Computed values

Formula; Symmetry; Case; Method; Result
AlAs₃In₄Sb₂; R3m, rhombohedral; -; AM05; theoretical VBM–CBM gap 0.00 eV
TaNbN2; Imm2; -3% biaxial strain in the (001) plane, other dimensions held; vdW-DF2; "E_strained − E_unstrained 53.71 meV atom⁻¹; ⟨σ∥⟩ (tension positive) -26.53 GPa"